ordered Zr0.6Ti0.4N (C2/m) by PBE → shortest center-to-vertex distance in the Zr coordination polyhedron 2.218 angstrom, d_max from Zr to its first coordination shell 2.303 angstrom
Zr2CN (C2/m) by PBE → shortest center-to-vertex distance in the Zr coordination polyhedron 2.309 angstrom, d_max from Zr to its first coordination shell 2.353 angstrom